Compound; Space group; System; Method; Phonon frequency at 50% of cumulative κ_lat (grain size 100 nm) [cm⁻¹]; Phonon frequency at 90% of cumulative κ_lat (grain size 100 nm) [cm⁻¹]
Yb₂FeS₄; Fd3̄m, cubic; T = 300 K; r2SCAN meta-GGA; 54; 105
NiZrTeO6; P-31c; at 300 K; r2SCAN+U; 89; 294
CoFeS₂; Aem2, orthorhombic; T = 300 K; r2SCAN+rVV10; 65; 128
2H-CuCrO₂; -; T = 300 K; r2SCAN+U; 168; 301
ZnP₂; Pna2₁, orthorhombic; T = 600 K; r2SCAN meta-GGA; 68; 143
NaBeAs; P6₃/mmc, hexagonal; T = 600 K; r2SCAN meta-GGA; 106; 347
Mg₃MnSe₄; Pmn2₁, orthorhombic; T = 300 K; r2SCAN+rVV10; 62; 113
CrPTeS₃; C2/m, monoclinic; T = 600 K; r2SCAN+rVV10; 43; 102
LaInO3; P21/m; at 600 K; r2SCAN meta-GGA; 66; 221
KCuPO₄; Cmce, orthorhombic; T = 300 K; r2SCAN meta-GGA; 58; 268
FeTi₂O₅; C2/c, monoclinic; T = 300 K; r2SCAN+U; 98; 305
SrSn(PO4)2; C2/c; at 600 K; r2SCAN meta-GGA; 63; 420
La₆TeO₁₂; R3̄, rhombohedral; T = 600 K; r2SCAN meta-GGA; 58; 157
Ba₆PtS₅; C2/m, monoclinic; T = 300 K; r2SCAN+rVV10; 44; 107
MgTiNi₂Bi₂; I4̄2d, tetragonal; T = 300 K; r2SCAN meta-GGA; 62; 98
Sr2Sb2O7; Imma; at 600 K; r2SCAN meta-GGA; 85; 384
AuPO₄; C2/c, monoclinic; T = 600 K; r2SCAN meta-GGA; 62; 186
SrAgBiSe₃; P2₁/m, monoclinic; T = 300 K; r2SCAN+rVV10; 30; 110
ordered Mg₀.₅Hg₀.₅O; R3̄m, rhombohedral; T = 600 K; r2SCAN meta-GGA; 106; 273
LuBiO₃; Pnma, orthorhombic; T = 600 K; r2SCAN meta-GGA; 66; 186
AgCO₃; C2/c, monoclinic; T = 300 K; r2SCAN meta-GGA; 65; 177
NiGa2O4; Imma; at 300 K; r2SCAN+U; 115; 270
Sc₄Ti₃O₁₂; P1, triclinic; T = 300 K; r2SCAN meta-GGA; 80; 340
PrTaO₄; P2₁/c, monoclinic; T = 600 K; r2SCAN meta-GGA; 78; 400
Zn₂SiS₄; I4̄2m, tetragonal; T = 600 K; r2SCAN meta-GGA; 60; 85
CaMgTe₂; R3̄m, rhombohedral; T = 300 K; r2SCAN+rVV10; 62; 108
Cs₂Ag₂TiS₄; P4₂/mcm, tetragonal; T = 300 K; r2SCAN+rVV10; 33; 83
layered double perovskite La₂CuSnO₆; -; T = 600 K; r2SCAN meta-GGA; 52; 384
MgHgSn2As4; I-4; at 600 K; r2SCAN+rVV10; 50; 101
gamma′-V₂O₅; -; T = 300 K; r2SCAN meta-GGA; 68; 341
CrTiAsO₆; P3̄1c, trigonal; T = 300 K; r2SCAN+U; 120; 283
Sr₃In₂As₄; C2/c, monoclinic; T = 300 K; r2SCAN+rVV10; 42; 129